At the r2SCAN level, ScNiRhGa4 (space group P4/mmm) shows a net magnetization of 0.00 Bohr magnetons per atom.
According to PBE, Bi₃O₃ClF₂ (space group Pmn2₁, #31) has a crystallographic density Dx of 7.89 g/cm^3 and a cohesive energy of 3.92 eV/atom.
At the r2SCAN+rVV10 level, Pb₂ZnF₆ (space group Aea2, #41) shows a net magnetization of 0.00 Bohr magnetons per atom.
At the r2SCAN level, RbPO₃ (space group C222₁, #20) shows a crystallographic density Dx of 3.18 g/cm^3, a formation energy with respect to competing phases of 21 meV per atom and a cohesive energy of 4.94 eV/atom.